{"compound": "monoclinic zirconium dioxide", "system": "yttrium-for-zirconium substitution, charge +1, spin 1, about C1 symmetry, nucleus: O with 3 Zr at 2.09 to 2.40 Å and 1 O at 2.26 Å, 2.68 Å from the atom with the most spin", "method": "r2SCAN on HSE06 geometries", "remark": "a lower, rearranged state exists", "nuclear quadrupole coupling constant of ¹⁷O [MHz]": -6.70, "Voronoi atomic spin population ρ [electrons]": 0.530}
{"compound": "tetragonal (P42/nmc) Hf0.25Zr0.75O2 with Al on 6.25% of the cation sites and compensating vacancies on 1.56% of the O sites", "system": "stress-free, one quasi-random Zr23Hf7Al2O63 cell", "method": "HSE06 on r2SCAN+rVV10 geometries", "remark": "the same calculation in r2SCAN+rVV10 missed its lab check", "E − E_Pca2_1 [meV per formula unit]": 9.7}
{"compound": "rhombohedral LaAlO3", "space_group": "R-3c", "system": "Mg on Al's site next to Si on Al's site, in its lowest form at each charge", "method": "DFT-r2SCAN", "remark": "rough, as the host's stress is far from linear; not checked against measurements", "relaxation volume in charge state 0 [Å^3]": 2.2, "dE_f/dε for biaxial strain in the (001) plane, tension positive, q = 0 [meV/%]": -46, "dE_f/dε for uniaxial stress ∥ [100] (ε > 0 in tension, q = 0, min. over orientations) [meV/%]": -18, "strain sensitivity of the defect formation energy under [100] uniaxial tensile stress, signed maximum over orientations (q = 0) [meV/%]": 1}
{"compound": "aqueous oxidation of the Si-Ge bond of Si(OH)-Ge at a corner of a ten-atom cage cut from silicon and capped with H, as on a (111) face, with Si elsewhere (a cluster model of SiGe) by H2O2", "system": "3 extra explicit H2O, [etchant] = 1 M, multistep oxidation pathway", "method": "ωB97M-V/C-PCM//B3LYP-D4", "remark": "this method missed its lab check; the change with temperature is unreliable; ωB97M-V's barriers for Ge and SiGe are far above those from measured etch rates", "log10 of the pseudo-first-order Eyring rate constant per bond in s⁻¹ at 80 °C and 1 mol/L etchant": -2.0}
{"compound": "Si on S's site in free-standing monolayer 1T-ZrS2", "method": "DFT-HSE06", "remark": "depends on the cell's size; not checked against measurements", "formation energy when neutral (from diamond-structure Si and α-S) [eV]": 4.77}
{"compound": "a single Ta adatom on W(211)", "method": "DFT-PBEsol", "remark": "the same calculation in r2SCAN+rVV10 missed its lab check on barriers", "adatom migration barrier for hopping in the most favorable direction [eV]": 0.705, "Ed (hopping, second easiest direction) [eV]": 3.274, "E_exch, barrier for swapping with a top-layer atom [eV]": 1.981}
{"compound": "interstitial H in amorphous In-W oxide (In:W = 5:1)", "system": "165-atom sample no. 3", "method": "DFT-r2SCAN", "remark": "a learned potential made the glass; not checked against measurements", "mean O-site energy relative to the most stable form identified, over all O sites, +1 charge state [eV]": 0.77, "spread (standard deviation) of the site energies over all O sites, charge state +1 [eV]": 0.37}
{"compound": "gas-phase dissociative electron attachment e⁻ + PtHMe(cod) → PtHMe⁻ + cod", "system": "cod: 1,5-cyclooctadiene", "method": "PBE0-D3(BJ)//ωB97X-D3(BJ)", "remark": "not checked against measurements", "thermochemical threshold Eth(0 K) [eV]": 1.78}
{"compound": "intermediate of the gas-phase ligand exchange ScCp2Cl + Al(CH3)3 → Sc(CH3)Cp2 + Al(CH3)2Cl", "system": "2S+1 = 1, both reactant-side and product-side bonds present", "method": "ωB97X-D3(BJ)", "entropy difference ΔS vs. free reactants (298 K, 1 bar) [J/(mol K)]": -214.7, "Hirshfeld charge of the first reactant fragment [e]": 0.13}
{"compound": "polar orthorhombic (Pca21) HfO2 with Er on 6.25% of the cation sites and compensating vacancies on 1.56% of the O sites", "system": "(001) film at -2% biaxial strain, one quasi-random Hf30Er2O63 cell, uniform polarization reversal with the polar and spacer layers swapping roles", "method": "HSE06 on r2SCAN+rVV10 geometries", "remark": "not checked against measurements", "transition-state energy for polarization switching, relative to the initial polar state [meV per formula unit]": 63.7}
{"compound": "sapphire (aluminum oxide)", "system": "sodium-for-aluminum substitution, charge 0, spin 1, about C1 symmetry, nucleus: Al with 6 O at 1.83 to 2.00 Å, 1.86 Å from the atom with the most spin, mean of 2 alike", "method": "PBEsol on HSE06 geometries", "²⁷Al nuclear quadrupole coupling constant (NQCC) [MHz]": -2.16, "Voronoi atomic spin population ρ [electrons]": -0.003}
{"compound": "amorphous In-Ga-Zn oxide (In:Ga:Zn = 10:1:1)", "system": "O atom (bonded to 3 In; 2.97 Å from the defect) at interstitial H (charge -1; as H on metal; nearest metals In at 1.8 Å, Ga at 2.3 Å, In at 2.9 Å, In at 2.9 Å and In at 3.7 Å)", "method": "DFT-r2SCAN", "remark": "not checked against measurements; a learned potential made the glass; usually not the lowest form at this charge; without the cell's charged background, about 0.2 eV higher per unit of positive charge; with the core hole its sign may differ", "ΔEB(O 1s, initial state) with respect to the pristine-film O average [eV]": -0.80, "initial-state chemical shift of the O 1s XPS binding energy from the same atom's defect-free value [eV]": -0.23}
{"compound": "aqueous cleavage of the Si-O bond of Si(OH)F2-OH by two HF", "system": "3 additional explicit water molecules, 1 M preassociated etchant, associative pathway", "method": "ωB97M-V/C-PCM//B3LYP-D4", "remark": "this method missed its lab check", "Gibbs energy change ΔG for forming the prereaction complex from the separated reactants at 25 °C [kJ mol⁻¹]": 20.9, "relative Gibbs free energy of TS1 (Si-F bond forming and 2 H transfers, 25 °C, separated reactants set to zero) [kJ mol⁻¹]": 51.8, "Gibbs free energy at 25 °C of adduct intermediate Int1 referenced to the infinitely separated reactants [kJ mol⁻¹]": 19.5, "free energy of intermediate 2 (an adduct) with respect to the isolated reactants at 25 °C [kJ mol⁻¹]": 13.5, "ΔG(TS3, Si–O cleavage) vs. separated reactants at 25 °C [kJ mol⁻¹]": 34.4, "free energy of the product complex with respect to the isolated reactants at 25 °C [kJ mol⁻¹]": -5.7}
{"compound": "non-crystalline In–Ga–Zn oxide with [In]:[Ga]:[Zn] = 1:4:1", "system": "O atom (bonded to 1 In and 2 Ga at 1.87 to 2.10 Å), defect-free, melt-quenched sample 6", "method": "r2SCAN with semicore states", "remark": "such values missed their lab check; a learned potential made the glass", "C_Q(¹⁷O) [MHz]": 6.68}
{"compound": "4H-silicon carbide", "system": "phosphorus-for-silicon substitution next to the silicon vacancy, at the h site of Si and the k site of Si, spin moment 1 μB in charge state -2 and 0 μB in charge state -3", "method": "DD-r2SCAN", "ΔQ (-2/-3) [amu^½ Å]": 0.74, "maximum displacement of any atom between the q = -2 and q = -3 geometries [Å]": 0.07}
{"compound": "transfer of a N(CH3)2 ligand from adsorbed Mo((CH3)3CN)2(N(CH3)2)2 to the Mo(321) surface, giving Mo((CH3)3CN)2(N(CH3)2)* + N(CH3)2*, with 5.4 Al atoms per nm² already adsorbed", "system": "lateral cell area: 1.67 nm²", "method": "optB88-vdW//rev-vdW-DF2", "remark": "the same calculation in rev-vdW-DF2 missed its lab check on clean surfaces' barriers", "activation energy (Ea) relative to the adsorbed reactant state [eV]": 0.11, "TS energy vs. gas-phase reactant [eV]": -2.93, "change in transition-state energy from the clean surface, with both energies relative to the gas [eV]": 1.45}
{"compound": "O_i near the SiO2/4H-SiC(11-20) interface", "system": "1.4 Å into the 4H-SiC from interface 1, bonded to 2 Si at charge +2, bonded to 3 Si at charge -2, Fermi level at the VBM of 4H-SiC, against O2 molecules", "method": "HISS", "remark": "one site in one model; includes a wider rearrangement of the stack; the defect moves or rebonds away from this site; not checked against measurements", "formation energy, charge state 0 [eV]": -1.22, "formation energy, charge state -1 [eV]": 2.93, "formation energy, charge state -2 [eV]": 6.71}
{"compound": "4-atom manganese cluster on the bare (001) face of β-Mo2N", "system": "lowest-energy isomer identified, without surface reaction", "method": "r2SCAN+rVV10", "remark": "this method missed its lab check; rests on an intact structure that is metastable against reacting with the surface; the slab's magnetism may be an artefact; a cluster changed between flat and heaped in this method; its magnetic state differs between methods", "reaction energy for cluster(N) → cluster(N−1) + isolated adatom, all adsorbed [eV]": 0.84}
{"compound": "hafnon (hafnium silicate)", "system": "silicon-on-hafnium antisite defect next to a silicon-on-hafnium antisite defect, charge +2, C1 symmetry, local vibrational mode: the 2nd highest of 4 found about its light atoms, in a phonon gap", "method": "DFT-r2SCAN", "remark": "further local modes may be missing", "fractional contribution to the mode's kinetic energy from the smaller contributor of 2 oxygen atoms 1.60 Å from the defect's silicon": 0.04}
{"compound": "zinc-blende ZnS(110), with one H2S for each top Zn, a third of them split into SH and H", "system": "C atom (in C2H5Zn; bonded to 3 H and C) of the adsorbed product of the step S-H* + ZnEt2 → S-ZnEt* + C2H6, coverage 0.82 per nm²", "method": "PBEsol ΔSCF on r2SCAN+rVV10 geometries", "remark": "not checked against measurements; the surface is metastable, as it has a lower form; the product may have lower forms", "core-level C 1s binding-energy shift relative to C bonded to 3 H and C in gaseous ZnEt2 [eV]": -1.58}
{"compound": "reaction Mo(N(CH3)2)4* → Mo(N(CH3)2)3* + N(CH3)2* on Mo/Si-terminated tetragonal MoSi2(110)", "method": "rev-vdW-DF2", "remark": "this method missed its lab check", "activation energy (Ea) relative to the adsorbed reactant state [eV]": 1.06, "TS energy vs. gas-phase reactant [eV]": -3.08}
{"compound": "amorphous GaZnO_x (Ga/Zn = 1/5)", "system": "Zn atom (bonded to 4 O; to 5 O without the defect; 3.65 Å from the defect) at an O vacancy holding two H (charge 0; as two H on metals; the missing O was bonded to 1 Ga and 3 Zn; nearest metals Ga at 1.8 Å, Zn at 2.0 Å, Zn at 2.7 Å, Zn at 2.8 Å and Zn at 3.1 Å)", "method": "HSE06 on r2SCAN geometries", "remark": "such values missed their lab check; a learned potential made the glass", "⁶⁷Zn NMR quadrupolar coupling parameter C_Q [MHz]": 13.1}
{"compound": "bare Pd(111)", "system": "ordered monolayer of the thiol C6H6S (R-SH → RS* + ½ H2, R = phenyl), 5.09 molecules per nm², 2 per cell", "method": "rev-vdW-DF2", "remark": "r2SCAN+rVV10's magnetism here may be an artefact", "average number of molecule–surface bonds [per molecule]": 3, "mean bonding distance between sulfur in the molecule and palladium in the surface [Å]": 2.28}
{"compound": "monoclinic hafnia", "space_group": "#14", "system": "scandium-for-hafnium substitution next to an interstitial copper atom, charge 0, atom: Cu with 5 O at 2.00 to 2.25 Å, 1 Sc at 2.44 Å and 2 Hf at 2.65 to 2.82 Å, part of the defect", "method": "DFT-r2SCAN", "net Bader charge on Cu in the ground state [e]": 0.67}